Relaxed structures from a DFT study of randomly placed Cl atoms on Al sites in CuAl2 (I4/mcm); 11.9 per 100 lattice sites, or 18% of the Al sites

They can include metastable forms, forms that only their symmetry keeps from distorting, and reference structures, such as a clean host or a free molecule. Many lattices were held, and may come from another functional. Learned potentials proposed many of the starting structures, and made any amorphous part.

A periodic cell (115 Al, 25 Cl and 70 Cu atoms), relaxed in PBEsol with the lattice free:
210
Lattice="-12.0439 -5.8107 4.8931 -6.5412 12.6731 -4.8723 -2.7897 -9.4173 -12.5607" pbc="T T T"
Cu -8.57 2.836 -16.115
Al -9.902 0.89 -14.965
Cu -9.288 -2.903 -13.794
Cu -12.217 0.265 -13.799
Cu -8.283 2.323 -13.69
Cl -11.605 3.718 -13.302
Cl -17.2 -1.681 -13.061
Al -8.086 -4.773 -12.675
Al -5.207 -3.97 -12.676
Al -7.108 -2.073 -12.66
Cl -3.848 -7.016 -12.612
Al -13.945 1.784 -12.576
Al -10.619 1.764 -12.618
Al -19.461 -1.166 -12.489
Al -11.366 -3.701 -12.318
Al -10.518 -1.1 -12.283
Al -13.28 -1.615 -12.206
Al -8.302 0.417 -12.191
Cl -9.288 4.949 -11.679
Cl -5.556 -9.265 -11.517
Cu -6.298 -5.912 -11.42
Cu -8.956 -9.284 -11.344
Cu -12.105 -5.926 -11.277
Cu -9.178 -3.049 -11.295
Cu -12.374 0.499 -11.283
Cu -18.004 -5.922 -11.196
Cu -6.14 -0.119 -11.182
Cu -8.695 2.73 -11.242
Cu -15.37 -2.548 -10.967
Al -13.564 -4.139 -10.642
Al -10.761 -7.899 -10.506
Al -7.02 -10.76 -10.413
Al -17.144 -0.82 -10.205
Al -10.005 -5.071 -10.063
Al -4.545 -4.669 -10.116
Al -7.148 -3.921 -10.116
Al -18.253 -3.462 -10.131
Al -14.439 -0.391 -10.099
Al -8.063 -7.012 -10.033
Al -14.132 -6.901 -10.046
Al -5.139 -2.018 -9.981
Al -8.066 -1.223 -10.039
Al -10.767 1.912 -10.039
Al -13.438 2.531 -9.973
Al -17.187 -7.931 -9.948
Al -16.065 -4.982 -9.869
Al -11.627 4.626 -9.939
Al -8.414 5.898 -9.803
Al -16.277 1.606 -9.663
Cl -3.426 -6.771 -9.587
Al -19.869 -1.162 -9.532
Cl -11.919 -9.552 -9.239
Al -7.515 2.033 -9.229
Cu -8.65 -9.103 -8.929
Cu -15.143 -8.943 -8.855
Cu -11.907 -6.22 -8.863
Cu -6.184 -5.873 -8.822
Cu -9.045 -3.124 -8.756
Cu -16.308 -2.603 -8.769
Cu -9.52 3.591 -8.813
Cu -18.211 -5.68 -8.733
Cl -10.158 -0.604 -8.673
Cu -6.312 -0.112 -8.69
Cu -12.576 0.555 -8.744
Cu -15.324 3.629 -8.663
Cl -12.816 -3.259 -8.591
Cu -18.52 0.77 -8.591
Cu -6.154 6.135 -8.64
Cl -9.682 -11.44 -8.093
Al -10.338 5.737 -7.764
Al -14.266 -11.183 -7.682
Al -13.132 -7.991 -7.676
Al -9.794 -7.079 -7.675
Al -7.463 4.389 -7.656
Al -6.916 -7.866 -7.569
Al -16.244 -6.942 -7.575
Al -10.811 -4.322 -7.557
Al -14.015 -1.357 -7.561
Al -4.003 -0.888 -7.613
Al -4.989 -3.987 -7.485
Al -6.986 -2.206 -7.515
Al -16.588 -0.377 -7.46
Al -13.633 4.946 -7.457
Al -8.021 -5.018 -7.445
Al -14.52 1.489 -7.435
Al -11.024 2.056 -7.43
Al -17.446 2.766 -7.4
Al -8.36 7.476 -7.423
Al -18.23 -3.491 -7.268
Al -8.397 0.242 -7.272
Cu -8.808 2.642 -6.637
Cl -14.825 -5.33 -6.527
Cu -15.096 -8.98 -6.39
Cu -11.828 -6.245 -6.393
Cu -16.001 -2.555 -6.408
Cl -5.763 2.738 -6.383
Cu -8.668 -8.976 -6.317
Cu -5.926 -5.97 -6.312
Cu -9.023 -3.005 -6.282
Cu -2.976 -2.886 -6.276
Cu -5.988 -0.167 -6.267
Cu -12.476 6.868 -6.293
Cu -12.389 -12.035 -6.161
Cl -11.764 -9.602 -6.221
Cu -12.438 0.56 -6.222
Cu -15.426 3.653 -6.172
Cu -6.447 6.303 -6.224
Cl -12.207 -1.665 -6.144
Cu -18.336 0.614 -6.116
Cl -11.89 3.828 -6.1
Cu -9.096 9.481 -6.128
Al -8.621 5.301 -5.406
Al -3.838 1.012 -5.166
Al -10.606 -7.907 -5.051
Al -13.862 -7.099 -5.13
Al -7.975 -6.831 -5.101
Al -10.009 -4.972 -5.05
Al -3.884 -4.917 -5.08
Al -6.942 -3.949 -5.051
Al -10.068 0.958 -5.072
Al -16.317 1.526 -5.07
Al -10.364 7.486 -5.078
Al -4.963 -2.081 -5.04
Al -17.816 -1.726 -5.012
Al -8.101 -1.012 -4.959
Al -13.465 2.415 -5.048
Al -7.31 1.692 -4.874
Al -14.477 5.842 -4.931
Al -13.861 -10.692 -4.839
Al -16.867 -4.332 -4.842
Al -7.538 7.956 -4.813
Al -7.778 11.286 -4.741
Cl -13.504 -3.634 -4.449
Cu -9.299 3.162 -4.296
Cl -14.8 -0.182 -4.229
Cu -15.11 -8.813 -3.87
Cu -11.914 -6.129 -3.891
Cu -5.888 -5.998 -3.866
Cu -15.5 -2.51 -3.898
Cu -5.936 -0.053 -3.87
Cu -8.975 -2.994 -3.836
Cu -2.944 3.099 -3.819
Cl -18.69 3.46 -3.798
Cu -12.406 6.766 -3.821
Cu -2.947 -2.938 -3.742
Cu -12.077 0.558 -3.735
Cu -15.275 3.625 -3.697
Cu -6.572 5.967 -3.725
Cu -9.121 9.289 -3.593
Al -10.479 5.116 -3.504
Cl -6.825 3.498 -3.448
Cl -5.586 8.853 -3.392
Al -10.25 -1.015 -2.917
Al -3.788 -0.777 -2.845
Al -4.892 1.924 -2.774
Al -13.113 4.585 -2.782
Al -14.468 7.819 -2.824
Al -7.995 -4.953 -2.664
Al -4.931 -3.952 -2.672
Al -11.03 -3.87 -2.677
Al -6.896 -2.053 -2.66
Al -1.916 1.191 -2.675
Al -11.101 2.585 -2.691
Al -16.336 5.963 -2.736
Al -9.866 -6.922 -2.613
Al -14.073 -4.864 -2.565
Al -17.075 2.123 -2.555
Al -12.93 -7.927 -2.539
Al -1.191 -1.51 -2.515
Al -13.792 1.886 -2.504
Al -4.394 5.491 -2.545
Al -11.373 8.61 -2.529
Al -12.746 -1.774 -2.254
Al -8.656 7.107 -2.311
Al -16.542 -1.002 -2.157
Al -13.554 -10.549 -2.108
Cl -8.758 0.794 -1.619
Cu -10.997 6.395 -1.554
Cu -11.946 -5.863 -1.435
Cu -9.017 -2.804 -1.421
Cu -14.867 -2.737 -1.413
Cu -5.767 -0.095 -1.388
Cu -3.46 3.461 -1.43
Cu -12.155 0.464 -1.293
Cu -15.367 3.084 -1.19
Cu -9.973 4.135 -1.075
Cl -16.351 5.044 -0.587
Cl -6.883 3.052 -0.495
Cl -12.726 5.066 -0.517
Cl -4.485 -1.965 -0.409
Al -6.917 -3.869 -0.308
Al -14.009 -6.694 -0.2
Al -9.871 -4.872 -0.242
Al -12.835 -3.672 -0.204
Al -7.866 -0.866 -0.191
Al -14.223 -0.65 -0.185
Al -10.702 -7.706 -0.145
Al -16.373 0.986 -0.062
Al -10.414 1.844 -0.114
Al -4.852 1.759 -0.084
Al -10.958 -1.582 -0.032
Al -13.555 2.151 0.133
Cu -8.908 -2.796 1.012
Cu -11.92 -5.707 1.064
Cu -12.153 0.481 1.176
Al -6.813 -2.117 2.112
Al -10.805 -3.789 2.257
Al -13.344 -1.431 2.358
Cu -10.892 -1.348 2.446
Cu -11.839 -5.654 3.621

A periodic cell (115 Al, 25 Cl and 70 Cu atoms), relaxed in PBEsol with the lattice free:
210
Lattice="-3.0367 -2.9722 -12.3793 -3.1198 -15.4677 2.6471 -15.2582 3.0008 2.4865" pbc="T T T"
Cu -3.084 -3.09 -11.18
Cu -6.041 -6.113 -11.132
Al -5.153 -8.161 -10.001
Al -9.952 -5.526 -10.007
Al -4.085 -5.061 -9.904
Al -13.536 -4.285 -9.906
Al -10.051 -11.293 -9.764
Al -7.068 -10.188 -9.818
Al -7.915 -7.351 -9.844
Al -7.142 -4.344 -9.835
Al -7.077 -16.475 -9.741
Al -8.18 -13.274 -9.741
Al -13.857 -1.238 -9.608
Cl -11.873 -2.812 -9.449
Cl -11.043 -8.075 -9.12
Al -7.316 -1.721 -9.066
Cu -18.512 -6.179 -8.773
Cu -14.796 -8.488 -8.705
Cu -12.561 -6.236 -8.708
Cu -9.137 -3.567 -8.689
Cu -15.332 -3.05 -8.666
Cu -3.029 -3.087 -8.653
Cl -12.096 -15.698 -8.587
Cu -6.135 -12.304 -8.578
Cu -6.024 -6.219 -8.56
Cu -8.907 -15.308 -8.474
Cu -8.962 -9.358 -8.484
Cu -12.001 -12.046 -8.414
Cl -9.426 -1.255 -8.349
Cl -17.662 -9.545 -7.829
Cl -20.207 -12.213 -7.623
Cl -15.945 -6.829 -7.621
Cl -14.947 -11.083 -7.499
Al -8.216 -5.511 -7.452
Al -10.98 -4.688 -7.492
Al -17.385 -3.874 -7.493
Al -16.24 -1.008 -7.468
Al -3.924 -7.006 -7.409
Al -14.353 -5.082 -7.413
Al -4.866 -4.313 -7.365
Al -7.909 -17.342 -7.261
Al -8.158 -11.392 -7.308
Al -19.526 -8.051 -7.268
Al -6.941 -14.383 -7.249
Al -7.14 -8.189 -7.22
Al -13.306 -14.273 -7.118
Al -10.048 -13.347 -7.132
Al -16.321 -12.961 -7.076
Al -11.052 -10.353 -7.053
Cl -5.372 -9.638 -7.024
Al -13.02 -8.439 -7.003
Al -10.136 -7.305 -7.045
Cl -6.82 -2.552 -6.782
Cl -12.113 -2.223 -6.598
Cu -18.285 -5.841 -6.34
Cu -2.983 -3.161 -6.19
Cu -15.258 -3.025 -6.201
Cu -8.895 -15.344 -6.067
Cu -12.335 -6.219 -6.135
Cu -6.095 -6.167 -6.096
Cu -9.287 -3.504 -6.14
Cu -15.45 -14.947 -6.026
Cu -15.14 -9.321 -5.982
Cu -9.109 -9.311 -5.968
Cu -12.116 -12.417 -5.947
Cu -6.235 -12.407 -5.941
Cu -18.367 -12.334 -5.94
Cl -17.88 -7.937 -5.383
Cl -3.852 -11.81 -5.319
Al -16.267 -4.994 -4.985
Al -17.257 -2.08 -5.008
Al -4.586 -1.841 -4.976
Al -14.369 -0.789 -4.953
Al -3.964 -5.336 -4.917
Al -13.519 -4.421 -4.914
Al -10.84 -1.609 -4.875
Al -16.307 1.064 -4.93
Al -6.969 -16.485 -4.827
Al -20.349 -13.581 -4.768
Al -8.252 -13.337 -4.792
Al -14.346 -13.134 -4.785
Al -19.57 -10.437 -4.839
Al -14.463 -7.149 -4.764
Al -10.264 -5.379 -4.768
Al -7.522 -4.677 -4.819
Al -7.832 -1.284 -4.837
Al -5.269 -14.473 -4.685
Al -17.529 -14.441 -4.709
Al -10.207 -11.361 -4.658
Al -7.429 -10.559 -4.689
Al -13.197 -10.12 -4.698
Al -11.23 -8.257 -4.729
Al -8.259 -7.3 -4.722
Al -16.407 -11.325 -4.642
Cl -5.241 -9.025 -4.15
Cu -18.143 -6.075 -3.791
Cu -9.135 -3.072 -3.781
Cu -2.734 -3.084 -3.784
Cu -2.957 -9.123 -3.705
Cu -15.31 -3.055 -3.749
Cu -5.746 -0.225 -3.684
Cu -12.147 0.26 -3.75
Cu -8.872 -15.414 -3.553
Cu -15.41 -9.226 -3.573
Cu -6.158 -6.401 -3.601
Cu -12.332 -6.235 -3.612
Cu -15.408 -15.159 -3.545
Cl -11.279 -14.968 -3.522
Cu -18.465 -12.319 -3.512
Cu -12.402 -12.087 -3.544
Cl -12.421 -2.757 -3.451
Cu -6.352 -12.396 -3.41
Cu -9.255 -9.294 -3.432
Cl -5.616 -3.607 -3.408
Al -16.067 -1.021 -2.55
Al -14.223 1.031 -2.571
Al -2.018 -5.08 -2.509
Al -17.256 -4.129 -2.55
Al -7.076 -2.05 -2.457
Al -3.554 -1.013 -2.548
Al -16.259 -7.106 -2.371
Al -14.392 -5.166 -2.41
Al -10.164 -0.961 -2.397
Al -5.035 -16.443 -2.314
Al -6.99 -14.474 -2.251
Al -13.561 -13.953 -2.335
Al -4.239 -13.356 -2.321
Al -16.391 -13.207 -2.307
Al -14.501 -11.174 -2.312
Al -17.404 -10.327 -2.262
Al -11.429 -10.081 -2.324
Al -13.386 -8.208 -2.348
Al -10.288 -7.173 -2.295
Al -4.016 -6.896 -2.295
Al -8.309 -5.301 -2.318
Al -5.352 -10.33 -2.173
Al -7.341 -8.252 -2.184
Al -10.985 -4.374 -2.216
Al -8.197 -11.163 -2.131
Cl -9.802 -12.797 -1.484
Cu -9.112 -2.988 -1.352
Cu -3.291 -9.12 -1.277
Cu -15.269 -3.062 -1.289
Cu -2.883 -3.049 -1.282
Cu -5.648 -0.297 -1.289
Cu -12.037 0.189 -1.277
Cu -6.2 -6.276 -1.152
Cu -12.39 -6.149 -1.15
Cu -18.397 -12.329 -1.057
Cu -12.543 -12.031 -1.078
Cu -15.507 -9.141 -1.09
Cu -6.297 -12.34 -0.954
Cu -9.359 -9.191 -0.922
Cl -11.659 -14.94 -0.386
Al -14.035 -1.117 -0.289
Al -14.529 -6.995 -0.076
Al -16.393 -4.965 -0.083
Al -4.176 -5.036 -0.148
Al -13.197 -3.969 -0.144
Al -11.202 -1.987 -0.119
Al -5.274 -8.365 0.027
Al -17.657 -8.332 0.034
Al -2.294 -6.987 -0.02
Al -7.04 -4.244 -0.041
Al -0.976 -4.069 -0.015
Al -4.927 -2.361 -0.031
Cu -7.292 -1.862 -0.039
Al -2.077 -1.101 0.048
Al -16.046 0.775 -0.043
Al -10.314 1.424 0.027
Al -13.461 1.809 -0.029
Al -5.072 -14.306 0.13
Al -4.248 -11.254 0.114
Al -13.394 -10.026 0.065
Al -11.404 -8.091 0.12
Cl -8.045 0.36 0.089
Al -14.438 -13.154 0.191
Al -16.34 -11.294 0.182
Al -10.585 -10.986 0.222
Al -8.05 -7.269 0.204
Cl -4.022 0.473 0.246
Al -8.065 -13.574 0.264
Al -7.293 -10.36 0.443
Cl -9.531 -5.469 0.762
Cu -9.171 -2.92 1.138
Cu -15.294 -3.07 1.177
Cu -12.136 0.07 1.21
Cu -3.242 -9.159 1.293
Cu -5.992 -6.302 1.304
Cu -12.562 -6.033 1.336
Cu -18.341 -12.396 1.401
Cu -12.499 -12.09 1.428
Cu -15.514 -9.158 1.353
Cu -6.014 -12.351 1.459
Cu -9.227 -8.977 1.488
Al -10.248 -13.17 1.83
Al -11.499 -3.813 1.979
Al -13.236 -8.185 2.131
Al -14.683 -5.264 2.259
Al -17.64 -10.194 2.359
Cl -16.615 -6.981 2.419
Al -13.437 -1.869 2.354
Al -14.324 0.858 2.483
Al -10.253 -7.016 2.633
Al -14.186 -10.775 2.658
Cl -10.74 -10.237 3.099
Cu -18.569 -12.573 3.866
Cu -14.9 -8.78 3.875
Cu -12.555 -12.093 3.974
Cl -15.689 -11.941 4.021

A periodic cell (115 Al, 25 Cl and 70 Cu atoms), relaxed in PBEsol with the lattice free:
210
Lattice="12.349 -6.1002 0.3675 -2.851 -9.417 12.6012 -3.4397 -9.1075 -12.5198" pbc="T T T"
Cu -3.176 -9.192 -11.186
Al 6.382 -14.102 -9.866
Al 3.507 -13.24 -9.92
Al -1.912 -10.536 -9.557
Al 1.251 -11.36 -9.413
Cu 5.392 -11.896 -8.822
Cu 2.456 -9.191 -8.705
Cu 8.356 -15.023 -8.628
Cl -0.782 -8.788 -8.49
Cu -0.672 -12.531 -8.41
Al 6.454 -16.042 -7.577
Al 7.442 -13.015 -7.627
Al 4.646 -9.385 -7.576
Al 3.131 -11.457 -7.531
Al 7.064 -10.4 -7.453
Al 4.552 -14.12 -7.45
Cl -2.433 -11.204 -7.414
Al 1.412 -13.434 -7.269
Al 4.048 -16.945 -7.041
Cu 5.354 -11.985 -6.392
Cu 8.033 -14.887 -6.179
Cu 2.542 -9.168 -6.205
Cu 5.889 -18.519 -6.096
Cu 2.591 -15.287 -6.102
Cu 0.141 -5.901 -6.097
Cl 0.129 -10.252 -6.028
Cu -0.518 -12.586 -5.924
Cl 10.23 -11.571 -5.756
Al 3.823 -7.066 -5.673
Cl -2.575 -8.554 -5.266
Cl 7.909 -17.91 -4.977
Al 3.633 -13.276 -4.999
Al -1.295 -16.476 -4.862
Al 4.162 -10.387 -4.926
Al 1.091 -7.798 -4.838
Al 1.484 -17.116 -4.657
Al 0.657 -14.428 -4.743
Al -2.438 -13.506 -4.667
Al 1.628 -11.549 -4.692
Al -0.424 -4.003 -4.452
Al 7.017 -20.942 -4.383
Cl 7.665 -12.141 -4.43
Cl 6.338 -15.444 -3.939
Cu 5.511 -12.055 -3.847
Cu 2.836 -15.317 -3.658
Cl 6.145 -8.962 -3.696
Cu 5.931 -18.83 -3.551
Cu -3.235 -15.583 -3.491
Cu -0.366 -12.561 -3.463
Cu 2.383 -9.451 -3.523
Cu -2.472 -9.664 -3.381
Cu 0.31 -6.036 -3.433
Al -0.051 -10.064 -3.216
Cu 9.692 -9.368 -3.085
Al 4.25 -17.126 -2.698
Al 7.612 -16.942 -2.608
Al 4.767 -13.982 -2.611
Al -1.409 -7.632 -2.451
Al -4.307 -13.575 -2.431
Al 1.873 -13.295 -2.398
Al 8.445 -11.78 -2.353
Al 4.976 -20.795 -2.3
Al -1.285 -14.569 -2.254
Al 3.694 -11.253 -2.3
Al 2.042 -7.324 -2.311
Al -2.089 -17.469 -2.211
Al -5.287 -16.494 -2.248
Al -2.299 -11.706 -2.172
Al -1.556 -4.958 -2.163
Al 1.262 -4.028 -2.175
Al -0.709 -2.13 -2.175
Cl 4.274 -6.693 -2.129
Cl 7.585 -13.895 -1.691
Cl 0.001 -16.338 -1.553
Al 7.154 -9.607 -1.61
Cl 2.447 -18.277 -1.373
Cu 6.02 -11.834 -1.304
Cu 2.788 -21.646 -1.162
Cu 6.02 -18.414 -1.207
Cu 3.259 -15.145 -1.2
Cu -3.338 -15.482 -1.029
Cu -0.223 -12.639 -1.03
Cu -2.994 -9.286 -1.047
Cu 3.046 -9.251 -1.047
Cu 0.21 -6.11 -0.972
Cu 3.139 -2.966 -0.865
Cl 0.192 -9.585 -0.806
Cu 9.482 -9.112 -0.735
Cu 6.528 -5.365 -0.636
Al 0.465 -21.211 -0.218
Al 3.964 -19.63 -0.13
Al 5.191 -16.231 -0.029
Al 4.232 -13.123 0.006
Al 1.314 -14.135 0.131
Al -2.323 -13.429 0.121
Al 7.993 -17.374 0.238
Al 5.092 -10.12 0.155
Al 7.578 -7.753 0.221
Al -2.051 -7.123 0.21
Al -0.867 -4.023 0.242
Al 1.059 -2.128 0.176
Al -3.905 -17.561 0.255
Al 2.141 -11.36 0.313
Al -1.511 -10.715 0.312
Al 1.399 -7.822 0.299
Al 8.729 -5.125 0.264
Al 2.065 -5.028 0.34
Al 7.166 -20.318 0.383
Al 4.046 -6.996 0.381
Al 10.54 -7.071 0.467
Al -1.892 -19.689 0.58
Al 7.147 -14.47 0.593
Al 8.434 -11.182 0.596
Al 4.783 -4.222 0.607
Cu 5.848 -18.364 1.207
Cu 3.258 -15.062 1.243
Cu 2.529 -21.386 1.302
Cu 6.189 -12.209 1.263
Cl 5.635 -21.795 1.423
Cu -3.315 -15.362 1.447
Cu -0.017 -12.333 1.386
Cu 3.125 -9.169 1.421
Cl -0.003 -15.967 1.469
Cu 6.084 -6.273 1.533
Cu -0.045 -6.216 1.499
Cu 9.338 -9.053 1.623
Cl 1.999 -18.277 1.669
Cu 2.889 -3.033 1.676
Cu 9.21 -15.291 1.821
Cu 0.46 -20.204 2.107
Al -4.234 -13.035 2.31
Al -2.012 -17.347 2.429
Al 4.077 -17.067 2.381
Al 4.286 -20.048 2.466
Al 5.197 -14.159 2.543
Al -1.287 -14.135 2.548
Al 4.021 -11.295 2.481
Al 7.037 -16.402 2.631
Al 2.115 -13.172 2.6
Al 0.915 -10.204 2.578
Al 8.327 -13.111 2.677
Al -1.012 -8.29 2.661
Al 0.797 -4.21 2.722
Al -5.079 -16.694 2.773
Al -2.211 -11.282 2.794
Al 4.981 -8.179 2.784
Al 2.001 -7.174 2.836
Al 8.116 -7.13 2.806
Al 10.325 -11.106 2.919
Al 11.28 -8.215 2.863
Al 3.895 -5.289 2.889
Al 1.26 -16.714 3.361
Cl 6.527 -9.79 3.523
Cu 5.805 -18.422 3.622
Cu 3.118 -15.175 3.692
Cu 6.35 -12.132 3.709
Cu -3.061 -15.135 3.841
Cu -0.026 -12.385 3.837
Cu 2.986 -9.255 3.874
Cu -2.975 -9.152 3.964
Cu 9.19 -9.159 4.049
Cu -0.117 -6.25 3.988
Cu 6.008 -6.209 3.97
Al 6.793 -20.57 4.669
Al 5.118 -16.122 4.749
Al -1.039 -16.424 5.035
Al 1.079 -14.447 4.955
Al 8.679 -11.534 5.035
Al 1.979 -11.213 4.959
Al -0.882 -10.342 5.082
Al 0.957 -8.341 5.129
Al -1.806 -13.432 5.243
Al 4.006 -7.261 5.205
Al 1.973 -5.437 5.258
Cl 4.782 -12.384 5.36
Al -1.881 -7.374 5.393
Cl 7.09 -15.042 5.467
Cl 8.261 -17.97 5.896
Cu 5.87 -18.258 5.984
Cu 3.223 -15.275 6.174
Cu 0.245 -12.427 6.338
Cu 2.998 -9.311 6.326
Cu 6.96 -12.907 6.415
Cu 0.116 -6.397 6.516
Al 3.535 -17.607 6.573
Cl 6.029 -9.744 6.598
Cu -2.574 -9.388 6.591
Al 2.236 -13.372 7.334
Al 4.139 -11.378 7.469
Al 7.808 -10.936 7.605
Al -0.677 -14.445 7.733
Al 1.206 -10.434 7.676
Al 4.838 -14.112 7.783
Al -1.449 -11.333 7.766
Al -0.671 -8.463 7.841
Cl 6.022 -17.194 8.042
Al 8.282 -17.105 8.097
Al 8.509 -13.744 8.22
Cu 2.764 -15.827 8.459
Cu 6.364 -12.509 8.841
Cu 3.17 -9.489 8.781
Cu 0.287 -12.444 9.031
Cu -2.722 -9.522 9.092
Cl 2.335 -13.254 9.701
Cl 4.575 -15.384 9.924
Al 4.738 -10.95 10.045
Al -0.558 -10.462 10.343
Cu 2.045 -10.737 10.614
Al 7.856 -14.358 10.888
Cu -2.517 -9.481 11.531
